Simulation summary

According to HSE, a neutral S vacancy (3-fold site) in AuSbOS (P21) (32-atom cell, from the pure elements) has an energy of formation of 0.80 eV.
At the r²SCAN level, a (110) slab of Au4 Pt1 Y5 (P4/mmm) (10.0 Å film) shows a ⟨d_NN⟩ of 2.928 Å, a slab thickness between the outermost nuclei of 7.772 Å and a minimum nearest-neighbour distance of 2.806 Å.
According to r2SCAN+rVV10, gallium at the aluminum position (Ga_{Al}) in Al1 Ge1 Y1 (I4/mmm) (1 in 10) has a substitution energy of 0.14 eV.
At the optB88-vdW level, Al1 Cu1 W1 (P3_112) (remark: doubtful: it includes the strain energy of another functional's geometry) shows an E_f of 0.22 eV/atom.
According to PBEsol+DMFT, the (001) surface of CaFeGe2O6 (C2/c) (7.8 Å film) has a calculated VBM–CBM gap of 1.99 eV.
At the HSE level, a (010) slab of F1 O3 Se1 Y1 (P2_1/m) (14.0 Å film) shows an ionization potential (IP) of 7.54 eV.
At the DFT-LDA level, a (010) slab of Pd1 Pt1 Se2 Te2 (P2_1/c) (13.0 Å film) shows a vacuum work function of 5.12 eV.
According to MACE-MPA-0 (machine-learned potential), a neutral native gallium interstitial (Ga_{i}) in Al4 Ba2 Ga3 Ge1 (P-4m2) (40-atom cell, from the pure elements) has an energy of formation of 1.82 eV.
According to GAM, a (110) slab of Ag1 Al1 Cu2 (P4mm) (6.5 Å film) (remark: doubtful: the k-mesh, or the interpolation on it, may be too coarse) has a vacuum work function of 4.48 eV.
At the r²SCAN level, PdCoNiSn4 (P1) shows an atomic volume of 18.6 Å^3/atom.
At the HSE06+D3 level, a freestanding sheet of ordered InTe0.5S0.5 (R3m) (2 layers) (remark: doubtful) shows an electron affinity (EA) of 4.87 eV.
According to r²SCAN, potassium at the barium position (K_{Ba}) in Ba1 Ir1 Rh1 Sn2 (I-4m2) (1 in 5) has a substitution energy of 1.42 eV.